Simulation summary

1. low-density non-crystalline InGaZnO4 (mass density 4.75 g/cm³), Ga atom (with a share of the trapped electrons; neighbours O at 1.94, 1.97 and 1.98 Å; nearest metal Zn at 2.55 Å; 1.5 Å from the defect) at an O vacancy (charge 0; the missing O was bonded to 1 Ga and 2 Zn; nearest metals Ga at 1.5 Å, Zn at 1.7 Å, Zn at 2.8 Å, In at 3.1 Å and Ga at 3.6 Å): r2SCAN (remark: a learned potential made the glass) gain of s electrons in the atom's sphere (relative to the same atom without the defect) 0.13